First-principles data

1. ScInN2 [C2/m], -2.25% biaxial strain in the (001) plane: RPBE hole effective mass m<sub>h</sub>* harmonically averaged over directions 0.533 m_0
2. trigonal Nb<sub>2</sub>Mo<sub>2</sub>Se<sub>5</sub>Te<sub>3</sub> [P3m1]: PBE+D3(BJ) D<sub>calc</sub> 7.249 g/cm3, avg. NN distance r<sub>NN</sub> 2.612 Å, a-axis lattice constant 3.423 Å, lattice constant c 26.09 Å, mean Nb-site bond distance (CN = 6) 2.678 Å
3. tetragonal CeZnSbO [P4/nmm]: LDA mean atomic volume 19.1 Å³/atom
4. cubic GeSb [Fm-3m]: PBEsol isotropic Poisson ratio (VRH) 0.278, speed of sound (longitudinal, polycrystalline) 4.175 km/s, transverse elastic wave velocity in the polycrystal 2.316 km/s, Θ<sub>D</sub> (elastic) 268.4 K
5. In<sub>3</sub>GaSe<sub>4</sub>, isolated sheet, under an in-plane biaxial strain of +4%: PBE electron affinity χ 4.73 eV
6. hexagonal GeHfO<sub>4</sub> [P6<sub>3</sub>mc]: MACE-MPA-0 (machine-learned potential) formation enthalpy -2.61 eV/atom
7. monoclinic Ge<sub>3</sub>Si<sub>3</sub>N<sub>8</sub> [C2], +0.8% [001] uniaxial strain: PBEsol distance from germanium to the furthest atom in its first coordination sphere 1.866 Å, avg. transverse strain ε<sub>T</sub> -0.286 %
8. W2VGeSi5 [Cm]: WC electronic DOS in a window of about ±0.2 eV centered on the Fermi energy 0.326 states/eV per atom
9. α-MgCl<sub>2</sub> [R-3m], under biaxial strain of +2.4% in the (0001) plane: PBE+D3(BJ) E<sub>strained</sub> − E<sub>unstrained</sub> 6.381 meV per atom, mean in-plane stress σ<sub>∥</sub> (positive = tensile) 1.892 GPa
10. rhombohedral ScIn<sub>2</sub>GaO<sub>6</sub> [R3], under biaxial strain of +1% in the (0001) plane: PBE a-axis lattice constant 5.461 Å, lattice constant c 14.25 Å, D<sub>calc</sub> 5.960 g/cm3, avg. NN distance r<sub>NN</sub> 2.080 Å, shortest In–neighbor distance in the first coordination shell 2.138 Å, distance from indium to the furthest atom in its first coordination sphere 2.332 Å
11. orthorhombic HfMoWTiO<sub>8</sub> [Pmmm], under biaxial strain of -2% in the (100) plane: PBE distance from molybdenum to the furthest atom in its first coordination sphere 2.043 Å, (100) out-of-plane strain 2.953 %
12. ScCrH2 [Pmmm], +2% uniaxial strain along [001]: PBE electronic DOS in a window of about ±0.2 eV centered on the Fermi energy 0.430 states/eV per atom, average v<sub>F</sub> 3.165 10⁵ m/s, DOS spin polarization near E<sub>F</sub> -10.44 %, highest spin moment of any atom 1.798 μB
13. hexagonal BaGeO<sub>3</sub> [P6<sub>3</sub>/mmc]: PBEsol mean atomic volume 13.9 Å³/atom
14. Ta3NbC4 [Pmmm]: PBE (remark: doubtful: the k-mesh, or the interpolation on it, may be too coarse) electronic DOS in a window of about ±0.2 eV centered on the Fermi energy 0.317 states/eV per atom
15. monoclinic ZrTi<sub>5</sub>N<sub>6</sub> [C2/m]: GFN1-xTB (tight binding) G<sub>Hill</sub> 112.0 GPa, Young's modulus (Voigt–Reuss–Hill average) 289.3 GPa
16. orthorhombic MoFe<sub>2</sub>B<sub>4</sub> [Immm]: LDA electronic DOS in a window of about ±0.2 eV centered on the Fermi energy 0.585 states/eV per atom, DOS spin polarization near E<sub>F</sub> -54.00 %, highest spin moment of any atom 0.640 μB
17. ZnSnO2 [P4mm], at 2 GPa: LDA mean atomic volume 14.8 Å³/atom
18. orthorhombic SnSi<sub>2</sub>O<sub>6</sub> [C222], uniaxial strain ∥ [010]: +2.4%, transverse dimensions constant: PBEsol E<sub>strained</sub> − E<sub>unstrained</sub> 2.501 meV per atom, σ<sub>uniaxial</sub> (tensile > 0) 2.372 GPa
19. orthorhombic SbSBr [Pnma], under biaxial strain of +1.5% in the (001) plane: PBE+D3(BJ) static ε<sub>r</sub> 62.9
20. tetragonal MnFeCo<sub>2</sub>Pt<sub>2</sub>Ni<sub>2</sub> [P4/mmm]: PBE mean atomic volume 12.6 Å³/atom
21. wurtzite GaN, under biaxial strain of -2% in the (0001) plane: r2SCAN static ε<sub>r</sub> 9.5 [observed: unstrained GaN (P63mc): static permittivity = 9 (300 K)]
22. rutile HfO2 [P42/mnm], +2% uniaxial strain along [110]: GLLB-SC theoretical E<sub>g</sub> 6.84 eV [observed: unstrained HfO2 (phase not stated): band gap = 5.8 eV (approximate value)]
23. Bi<sub>2</sub>Te<sub>2</sub>Se, isolated sheet, under an in-plane biaxial strain of +0.75%: HSE06@PBE (remark: doubtful: the step to a band edge, which was taken from another method's bands, may not hold here) E<sub>vac</sub> − E<sub>VBM</sub> 5.66 eV
24. trigonal MgCo<sub>2</sub>O<sub>3</sub> [P3m1]: rigid-ion Morse (force field) mean atomic volume 12.0 Å³/atom